We ran r2SCAN on K5H4F [Immm, No. 71] and found that its hole mass (harmonic mean over directions) is 1.800 m_e. When Mg2Pb3S3Se2 [R3m] is calculated with TASK, the hole mass (harmonic mean over directions) is 0.283 m_e. When SrInClBr2 [P2_1/m, No. 11] is calculated with PBEsol, the hole mass (harmonic mean over directions) is 4.148 m_e, the shear modulus (Hill average) is 6.77 GPa, the Young's modulus (Hill average) is 17.44 GPa, the Poisson's ratio (Hill average) is 0.287 and the longitudinal speed of sound in a polycrystal is 2.358 km/s. We ran PBEsol on MgZnSe2 [Pna2_1, No. 33] and found that its hole mass (harmonic mean over directions) is 0.384 m_e, its shear modulus (Hill average) is 19.46 GPa, its Young's modulus (Hill average) is 52.25 GPa, its Poisson's ratio (Hill average) is 0.343 and its longitudinal speed of sound in a polycrystal is 4.377 km/s. We ran rSCAN on KNaTaNbO6 [Pmmm, No. 47] (remark: doubtful) and found that its hole mass (harmonic mean over directions) is 1.546 m_e. We ran r2SCAN on K2PbW2O8 [R-3m, No. 166] and found that its hole mass (harmonic mean over directions) is 1.152 m_e. When Na2Nb2Se3S [P3m1] is calculated with WC, the hole mass (harmonic mean over directions) is 0.711 m_e. We ran PBEsol on Zn12SbAs7O24 [P1, No. 1] (remark: doubtful) and found that its hole mass (harmonic mean over directions) is 2.913 m_e.